DFT-PBEsol run on SrB2PtO6 (R-3), substitutional Al on the B site, 1 of 8 replaced finished: substitution energy = -0.28 eV
DFT-HSE06 run on Au3In4 (I-43d), substitutional Ag on the Au site, 1 of 12 replaced (remark: doubtful: it includes the strain energy of another functional's geometry) finished: substitution energy = 0.49 eV
PET-OMat-S (machine-learned potential) run on BaIrPdIn2 (Cmme), Pb substituting for In (5-fold site), 1 in 12 finished: substitution energy = 0.35 eV
DFT-r2SCAN run on Cu2CoCrO4 (C2/m), substitutional N on the O site (next to 3 Co and 1 Cu), 1 of 16 replaced (remark: doubtful) finished: substitution energy = 3.23 eV
rVV10 run on Ta4MoSSe9 (Cm), substitutional Sb on the Se site (site 9 of 9), 1 of 27 replaced finished: substitution energy = 1.77 eV
DFT-r2SCAN run on SrCa2Pd2 (P4/mbm), substitutional Ni on the Pd site, 1 of 12 replaced finished: substitution energy = 1.60 eV
DFT-r2SCAN run on NaO (P63/mmc), N substituting for O, 1 in 16 finished: substitution energy = 3.47 eV
DFT-r2SCAN run on cubic GaN, substitutional Rh on the Ga site, 1 of 16 replaced finished: substitution energy = 4.87 eV
DFT-PBEsol run on YAgTe2O8 (I-4), Nb substituting for Te (site 1 of 2), 1 in 8 finished: substitution energy = -5.69 eV
r2SCAN+rVV10 run on W3ReS7Se (P3m1), substitutional F on the S site (site 7 of 7), 1 of 21 replaced finished: substitution energy = 0.00 eV
DFT-PBEsol run on keithconnite (Pd20Te7), substitutional I on the Te site (12-fold site), 1 of 14 replaced finished: substitution energy = 1.15 eV
vdW-DF run on NbTi5C6 (P-3m1), substitutional Mg on the Ti site (site 1 of 3), 1 of 20 replaced (remark: doubtful: it includes the strain energy of another functional's geometry) finished: substitution energy = 3.95 eV
DFT-PBEsol run on NbMoS2Se2, substitutional As on the S site (next to 1 Mo and 2 Nb) in a sheet, 1 of 12 replaced finished: substitution energy = 2.21 eV
MACE-MPA-0 (machine-learned potential) run on HgZn5S6 (P3m1), substitutional P on the S site (site 5 of 6), 1 of 24 replaced finished: substitution energy = 1.51 eV
DFT-r2SCAN run on Sc3InAl4N8 (Cm), substitutional Sn on the Al site (site 4 of 4), 1 of 8 replaced finished: substitution energy = 4.33 eV
r2SCAN+SOC run on Pd5InSe (P4/mmm), substitutional S on the Se site, 1 of 4 replaced (remark: doubtful: it includes the strain energy of another functional's geometry) finished: substitution energy = -0.06 eV